Computed values

According to r2SCAN, Y7Sn3C2 [I4/mmm] has a lightness in the CIE L*a*b* color space of 73, a CIE a* of 1, a CIE b* of 5 and a metric chroma C*<sub>ab</sub> of 5.
According to r2SCAN, Sc<sub>2</sub>Mg<sub>3</sub>Al<sub>3</sub> [Pm] has a lightness in the CIE L*a*b* color space of 80, a CIE a* of 1, a CIE b* of 2 and a metric chroma C*<sub>ab</sub> of 2.
According to r2SCAN, Sc<sub>2</sub>Ir<sub>3</sub>Si [R-3m] has a lightness in the CIE L*a*b* color space of 80, a CIE a* of 0.00, a CIE b* of 0.00 and a metric chroma C*<sub>ab</sub> of 0.00.
At the r2SCAN level, YW3B4 [Pmm2] shows a lightness in the CIE L*a*b* color space of 79, a CIE a* of -2, a CIE b* of 5 and a metric chroma C*<sub>ab</sub> of 6.